Simulation summary

NH₂* on Cl-precovered Rh(211), 5.6 Cl nm⁻², surface cell area 1.07 nm² by rev-vdW-DF2 => net Bader charge on the adsorbate -0.15 e, work function change on adsorption -0.16 eV, highest harmonic wavenumber of the adsorbate 3396 cm-1
NH₂ on Si-terminated tetragonal WSi₂(112) with 14.5 preadsorbed Si atoms/nm², surface cell area 1.24 nm² by rev-vdW-DF2 (remark: the search may have missed a lower arrangement of the layer) => net Bader charge on the adsorbate -0.74 e, work function change on adsorption -0.34 eV, highest harmonic wavenumber of the adsorbate 3539 cm-1
atomic Si adsorbed on Si-terminated Mo3Si(110) precovered with 17.7 Si per nm², surface cell area 1.35 nm² by rev-vdW-DF2 (remark: the surface itself rearranges; the search may have missed a lower arrangement of the layer) => net Bader charge on the adsorbate 0.19 e, work function change on adsorption 0.00 eV, highest harmonic wavenumber of the adsorbate 242 cm-1
HBr adsorbed on a free monolayer of MoSe2, coverage 0.66 per nm², intact by r2SCAN+rVV10 => net Bader charge on the adsorbate -0.03 e, vacuum level shift on adsorption 0.21 eV
Ir(C₂H₄)₂(acac) adsorbed on Ir(211) precovered with 2.2 B per nm², 1.82 nm² cell, acac: acetylacetonate by rev-vdW-DF2 (remark: it may split as it lands) => net Bader charge on the adsorbate -0.04 e, work function change on adsorption -1.15 eV, highest harmonic wavenumber of the adsorbate 3102 cm-1
Me-amd adsorbed on Ru(10-15) precovered with 23.6 B per nm², 1.35 nm² cell, Me-amd: N,N'-dimethylacetamidinate by rev-vdW-DF2 (remark: the surface itself rearranges; the layer rearranges into a higher form than its reference, and a lower one may exist; the search may have missed a lower arrangement of the layer) => net Bader charge on the adsorbate -0.73 e, work function change on adsorption -1.51 eV, highest harmonic wavenumber of the adsorbate 3065 cm-1
SiH2I adsorbed on Ni-terminated δ-Ni2Si(100) (axes b < a < c) precovered with 2.9 PF3 per nm², 1.05 nm² cell by rev-vdW-DF2 (remark: the layer rearranges into a higher form than its reference, and a lower one may exist) => net Bader charge on the adsorbate 0.19 e, work function change on adsorption -0.31 eV, highest harmonic wavenumber of the adsorbate 2123 cm-1
ZnEt2 adsorbed on fluorinated monoclinic ZrO2(001), with 7.5 bridging F per nm², adsorbed without dissociation, 0.93/nm² by r2SCAN+rVV10 => net Bader charge on the adsorbate 0.11 e, vacuum level shift on adsorption -0.32 eV
NbCl₅ adsorbed on Nb-precovered (16.9 nm⁻²) Si-terminated NbSi₂(101̄2), surface cell area 1.53 nm² by rev-vdW-DF2 (remark: the surface itself rearranges; the layer rearranges into a lower form than its reference; an adsorbed state may be short-lived; it may split as it lands; the layer is metastable) => net Bader charge on the adsorbate -2.11 e, work function change on adsorption 0.58 eV, highest harmonic wavenumber of the adsorbate 312 cm-1
WF6 adsorbed on bare tetragonal SrTiO3(001), SrO-ended, coverage 0.83 per nm², intact by r2SCAN+rVV10 (remark: the real surface's reconstruction is left out) => net Bader charge on the adsorbate -0.71 e, vacuum level shift on adsorption 1.81 eV
C2H4 adsorbed on GaN(0001), with OH on three in four of the top Ga atoms and H2O on the rest, coverage 0.95 per nm², intact by r2SCAN+rVV10 (remark: the slab has an unscreened polarization field; the surface is metastable, as it has a lower form) => net Bader charge on the adsorbate 0.02 e, vacuum level shift on adsorption -0.05 eV
AlH(CH3) adsorbed on Al-terminated γ-TiAl(110) precovered with 17.5 Al per nm², surface cell area 1.37 nm² by rev-vdW-DF2 => net Bader charge on the adsorbate -0.26 e, work function change on adsorption -0.02 eV, highest harmonic wavenumber of the adsorbate 3018 cm-1
Cu(iPr-amd) adsorbed on Al-terminated θ-CuAl2(001) precovered with 5.5 C2H5 per nm², 1.83 nm² cell, iPr-amd: N,N'-diisopropylacetamidinate by rev-vdW-DF2 (remark: the surface itself rearranges; the layer rearranges into a higher form than its reference, and a lower one may exist; an adsorbed state may be short-lived) => net Bader charge on the adsorbate -1.00 e, work function change on adsorption -0.54 eV, highest harmonic wavenumber of the adsorbate 3140 cm-1
single N atom on NiAl(110) (Al/Ni termination) with 7.5 preadsorbed Al(CH₃) per nm², surface cell area 0.94 nm² by rev-vdW-DF2 => net Bader charge on the adsorbate -1.77 e, work function change on adsorption -0.08 eV, highest harmonic wavenumber of the adsorbate 509 cm-1
TiBr₄ adsorbed on the N(CH₃)₂-precovered, Si-terminated C54-TiSi₂(111) surface (3.7 N(CH₃)₂/nm²), surface cell area 1.36 nm² by rev-vdW-DF2 (remark: an adsorbed state may be short-lived) => net Bader charge on the adsorbate -0.37 e, work function change on adsorption 1.27 eV, highest harmonic wavenumber of the adsorbate 367 cm-1
N2 adsorbed on bare monoclinic HfO2(001), coverage 0.95 per nm², intact by r2SCAN+rVV10 (remark: the surface is metastable, as it has a lower form) => net Bader charge on the adsorbate -0.02 e, vacuum level shift on adsorption -0.27 eV
Ti(NMe2)4 adsorbed on hydroxylated β-Ga2O3(010), with 5.8 terminal OH and 5.8 bridging OH per nm², coverage 0.73 per nm², intact by r2SCAN+rVV10 (remark: partly dissociated, with a bond stretched by over 18%; at best metastable, as a reacted form is lower in r2SCAN+rVV10) => net Bader charge on the adsorbate 0.16 e, vacuum level shift on adsorption -0.31 eV
SiH3 adsorbed on Ni/Si-terminated NiSi(111) precovered with 7.8 Ni per nm², 1.16 nm² cell by rev-vdW-DF2 (remark: an adsorbed state may be short-lived) => net Bader charge on the adsorbate 0.10 e, work function change on adsorption 0.04 eV, highest harmonic wavenumber of the adsorbate 2130 cm-1
adsorbed Al(CH₃CH(CH₂)CH₃)Cl on Ni₂Al₃(101̄1) with Al termination by rev-vdW-DF2 => net Bader charge on the adsorbate -0.50 e, work function change on adsorption (one adsorbate per 1.21 nm²) 0.11 eV, highest harmonic wavenumber of the adsorbate 2999 cm-1
WCl₅ adsorbed on the clean Pt(111) surface, adsorbed without dissociation, 0.94/nm² by r2SCAN+rVV10 (remark: the program warned about an electronic state) => net Bader charge on the adsorbate -0.16 e, work function change on adsorption 0.09 eV, magnitude of the adsorbate's Hirshfeld spin moment 0.93 μB
Mo(PF₃)₅ adsorbed on the Mo/N-terminated (001) surface of β-Mo₂N by rev-vdW-DF2 (remark: some starts fell apart, so it may be short-lived) => net Bader charge on the adsorbate -1.10 e, work function change on adsorption (one adsorbate per 1.62 nm²) 0.63 eV, highest harmonic wavenumber of the adsorbate 863 cm-1
NO adsorbed on bare Al(111), coverage 0.91 per nm², intact by r2SCAN+rVV10 (remark: at best metastable, as a reacted form is lower in r2SCAN+rVV10; some Bader basins are ill defined) => net Bader charge on the adsorbate -2.42 e
AlH(CH₃)(ads) on (Al,Co)-terminated CoAl(110) with CH₃(ads) already present at 6.6 nm⁻², surface cell area 0.91 nm² by rev-vdW-DF2 (remark: the layer rearranges into a higher form than its reference, and a lower one may exist) => net Bader charge on the adsorbate 0.64 e, work function change on adsorption -0.07 eV, highest harmonic wavenumber of the adsorbate 3012 cm-1
adsorbed SiH₃SiH₂SiH₂ on CoSi(100) (mixed Co/Si termination, 13.7 Si/nm² preadsorbed), surface cell area 1.17 nm² by rev-vdW-DF2 => net Bader charge on the adsorbate 0.03 e, work function change on adsorption -0.02 eV, highest harmonic wavenumber of the adsorbate 2144 cm-1
CH3C(CH2)CH2 adsorbed on Al/Cu-terminated η2-CuAl(001) (axes b < c < a) by rev-vdW-DF2 => net Bader charge on the adsorbate -0.80 e, work function change on adsorption (one adsorbate per 1.23 nm²) -0.45 eV, highest harmonic wavenumber of the adsorbate 3063 cm-1
ZrCl₄/α-Al₂O₃(11̄02), hydroxylated (terminal OH: 4.1 nm⁻², bridging OH: 4.1 nm⁻²), adsorbed without dissociation, 0.82/nm² by r2SCAN+rVV10 (remark: a bond of the surface opens) => net Bader charge on the adsorbate -0.29 e, vacuum level shift on adsorption 1.15 eV
atomic H adsorbed on Si-terminated CoSi2(111) precovered with 3.4 (EtCp) per nm², surface cell area 1.49 nm² by rev-vdW-DF2 (remark: the layer has a lower arrangement that the search missed) => net Bader charge on the adsorbate -0.36 e, work function change on adsorption -0.02 eV, highest harmonic wavenumber of the adsorbate 1732 cm-1
pyridine adsorbed on bare β-Si3N4(10-10), coverage 0.76 per nm², intact by r2SCAN+rVV10 (remark: the gap nearly closes, so it's sensitive to the cell and method; a bond of the surface opens) => net Bader charge on the adsorbate 0.05 e, vacuum level shift on adsorption -2.04 eV
Ru(Me-amd)2(CO)2 adsorbed on Al-terminated RuAl(100) precovered with 14.9 Al per nm², 1.61 nm² cell, Me-amd: N,N'-dimethylacetamidinate by rev-vdW-DF2 (remark: the surface itself rearranges; the layer is metastable) => net Bader charge on the adsorbate -3.27 e, work function change on adsorption -0.72 eV, highest harmonic wavenumber of the adsorbate 3050 cm-1
SiH4 adsorbed on Mo(321) precovered with 6.3 I per nm², 1.11 nm² cell by rev-vdW-DF2 (remark: an adsorbed state may be short-lived; it may split as it lands) => net Bader charge on the adsorbate -0.63 e, work function change on adsorption 0.20 eV, highest harmonic wavenumber of the adsorbate 2136 cm-1
NH2 adsorbed on GaAs(100)-(2×2), ending in As-S pairs, coverage 0.78 per nm², intact by r2SCAN+rVV10 (remark: a bond of the surface opens) => net Bader charge on the adsorbate -0.38 e, vacuum level shift on adsorption -0.29 eV, magnitude of the adsorbate's Hirshfeld spin moment 0.21 μB
Ti(NMe2)4 adsorbed on bare In0.5Ga0.5As(110), adsorbed without dissociation, 0.51/nm² by r2SCAN+rVV10 (remark: the alloy is an ordered stand-in) => net Bader charge on the adsorbate 0.09 e, vacuum level shift on adsorption -1.04 eV